With r2SCAN+rVV10, we obtain for Y₃BiS₆ (001) in C2/m, no. 12 a depth of the valence band maximum below the vacuum level in semilocal DFT of 7.21 eV and an electron affinity (semilocal DFT) of 5.07 eV.
Calculations on Ga₂AlSe₂S₂ (0001) in P3̄m1, no. 164 with r2SCAN+rVV10 yield a depth of the valence band maximum below the vacuum level in semilocal DFT of 7.45 eV and an electron affinity (semilocal DFT) of 5.62 eV.
With r2SCAN+rVV10, we obtain for BaSrCuGaO₃Se (001) in P4/nmm, no. 129 a depth of the valence band maximum below the vacuum level in semilocal DFT of 1.77 eV and an electron affinity (semilocal DFT) of 0.89 eV.
Calculations on ScVO₄ (001) in C2/m, no. 12 with r2SCAN+rVV10 (remark: from the mean of two faces 0.6 eV apart) yield a depth of the valence band maximum below the vacuum level in semilocal DFT of 8.04 eV and an electron affinity (semilocal DFT) of 4.83 eV.
With r2SCAN+rVV10, we obtain for the (10-14) surface of CsYTe2 in R-3m a depth of the valence band maximum below the vacuum level in semilocal DFT of 4.42 eV and an electron affinity (semilocal DFT) of 2.86 eV.
Calculations on the (100) surface of Bi2V4O13 in Cmc21 with r2SCAN+rVV10 yield a depth of the valence band maximum below the vacuum level in semilocal DFT of 8.51 eV and an electron affinity (semilocal DFT) of 7.12 eV.
Calculations on the (001) surface of RbLiO in P4/nmm with r2SCAN meta-GGA yield a depth of the valence band maximum below the vacuum level in semilocal DFT of 1.30 eV and an electron affinity (semilocal DFT) of 0.26 eV.
Calculations on the (100) surface of Cs6Mg5As4S2 in Ibam with r2SCAN+rVV10 yield a depth of the valence band maximum below the vacuum level in semilocal DFT of 1.83 eV and an electron affinity (semilocal DFT) of -0.21 eV.
With r2SCAN+rVV10, we obtain for HgAs₂O₆ (0001) in P3̄1m, no. 162 a depth of the valence band maximum below the vacuum level in semilocal DFT of 6.63 eV and an electron affinity (semilocal DFT) of 5.12 eV.
Calculations on VO(AsO₄)·2H₂O (010) in Pc, no. 7 with r2SCAN+rVV10 yield a depth of the valence band maximum below the vacuum level in semilocal DFT of 8.45 eV and an electron affinity (semilocal DFT) of 5.86 eV.
With r2SCAN+rVV10, we obtain for the (0001) surface of Li2VCl6 in R-3 a depth of the valence band maximum below the vacuum level in semilocal DFT of 7.32 eV and an electron affinity (semilocal DFT) of 6.84 eV.
With r2SCAN+rVV10, we obtain for GaO (001) in Pbca, no. 61 (remark: about 0.5 eV more on a face of like energy) a depth of the valence band maximum below the vacuum level in semilocal DFT of 6.09 eV and an electron affinity (semilocal DFT) of 3.88 eV.
Calculations on ordered Hg₀.₇₅Zn₀.₂₅F (311) in P2₁/c, no. 14 with r2SCAN+rVV10 (remark: about 0.3 eV less on a face of like energy) yield a depth of the valence band maximum below the vacuum level in semilocal DFT of 6.18 eV and an electron affinity (semilocal DFT) of 4.80 eV.
Calculations on the (0001) face of Mn₂O₃(SeO₄) in P3̄, no. 147 with r2SCAN+U+rVV10 (remark: about 0.7 eV less on a face of like energy) yield a depth of the valence band maximum below the vacuum level in semilocal DFT of 8.67 eV and an electron affinity (semilocal DFT) of 7.22 eV.
With r2SCAN+rVV10, we obtain for ordered Mg₀.₅Zn₀.₅O (010) in Pmc2₁, no. 26 (atoms: as cut) a depth of the valence band maximum below the vacuum level in semilocal DFT of 6.06 eV and an electron affinity (semilocal DFT) of 3.44 eV.
With r2SCAN+rVV10, we obtain for (H₃O)Hg(HF)F₃ (0001) in P3̄m1, no. 164 a depth of the valence band maximum below the vacuum level in semilocal DFT of 11.56 eV and an electron affinity (semilocal DFT) of 10.37 eV.
Calculations on Tl₂HoInS₄ (0001) in R3̄m, no. 166 (against: TiO2) with r2SCAN+rVV10 (remark: 4f levels left out) yield a depth of the valence band maximum below the vacuum level in semilocal DFT of 3.98 eV and an electron affinity (semilocal DFT) of 2.67 eV.
With r2SCAN+rVV10, we obtain for the (100) surface of VSbO5 in P21/m a depth of the valence band maximum below the vacuum level in semilocal DFT of 8.88 eV and an electron affinity (semilocal DFT) of 6.44 eV.
Calculations on CsBa₃(CN₂)(N₃)F₄ (001) in P4̄2m, no. 111 with r2SCAN+rVV10 yield a depth of the valence band maximum below the vacuum level in semilocal DFT of 1.92 eV and an electron affinity (semilocal DFT) of -1.26 eV.
With r2SCAN+rVV10, we obtain for the (001) surface of Zn3GaS4Cl in I-4 a depth of the valence band maximum below the vacuum level in semilocal DFT of 8.23 eV and an electron affinity (semilocal DFT) of 5.78 eV.
Calculations on Y₃O₃(OH)Se (0001) in R3̄m, no. 166 with r2SCAN+rVV10 yield a depth of the valence band maximum below the vacuum level in semilocal DFT of 2.39 eV and an electron affinity (semilocal DFT) of -0.14 eV.
With r2SCAN+rVV10, we obtain for Cs₄MgSe₃ (100) in P1̄, no. 2 (remark: about 0.8 eV less on a face of like energy) a depth of the valence band maximum below the vacuum level in semilocal DFT of 3.73 eV and an electron affinity (semilocal DFT) of 1.09 eV.
Calculations on BaB₂O₄ (010) in Aea2, no. 41 with r2SCAN+rVV10 yield a depth of the valence band maximum below the vacuum level in semilocal DFT of 6.09 eV and an electron affinity (semilocal DFT) of 0.85 eV.
With r2SCAN+rVV10, we obtain for MgBe₂N₂ (112̄0) in P3̄m1, no. 164 (atoms: as cut) a depth of the valence band maximum below the vacuum level in semilocal DFT of 5.34 eV and an electron affinity (semilocal DFT) of 0.58 eV.
Calculations on CsTbTeCl₂ (101) in Pnma, no. 62 (against: Si) with r2SCAN+rVV10 (remark: 4f levels left out) yield a depth of the valence band maximum below the vacuum level in semilocal DFT of 4.69 eV and an electron affinity (semilocal DFT) of 2.58 eV.
Calculations on the (001) surface of LaMg2TaO6 in P42/n (against: GaAs) with r2SCAN meta-GGA (remark: about 1.8 eV more on a face of like energy) yield a depth of the valence band maximum below the vacuum level in semilocal DFT of 5.42 eV and an electron affinity (semilocal DFT) of 0.98 eV.
Calculations on CsTbMgTe₃ (010) in Cmcm, no. 63 (against: Si) with r2SCAN+rVV10 (remark: 4f levels left out) yield a depth of the valence band maximum below the vacuum level in semilocal DFT of 3.22 eV and an electron affinity (semilocal DFT) of 1.25 eV.
With r2SCAN meta-GGA, we obtain for Hf₅O₉S (100) in P2₁/c, no. 14 a depth of the valence band maximum below the vacuum level in semilocal DFT of 7.11 eV and an electron affinity (semilocal DFT) of 4.44 eV.
With r2SCAN+rVV10, we obtain for AuInS₂ (211) in P4₂/m, no. 84 a depth of the valence band maximum below the vacuum level in semilocal DFT of 6.53 eV and an electron affinity (semilocal DFT) of 3.55 eV.
Calculations on the (001) surface of Hg2(SH)SCl in P21/m with r2SCAN+rVV10 yield a depth of the valence band maximum below the vacuum level in semilocal DFT of 5.60 eV and an electron affinity (semilocal DFT) of 4.63 eV.
With r2SCAN meta-GGA, we obtain for CrNb₄V₂SiO₂₀ (001) in P4̄, no. 81 a depth of the valence band maximum below the vacuum level in semilocal DFT of 9.07 eV and an electron affinity (semilocal DFT) of 6.87 eV.
Calculations on Mg₂HfO₄ (001) in P4₁22, no. 91 with r2SCAN+rVV10 yield a depth of the valence band maximum below the vacuum level in semilocal DFT of 6.42 eV and an electron affinity (semilocal DFT) of 0.83 eV.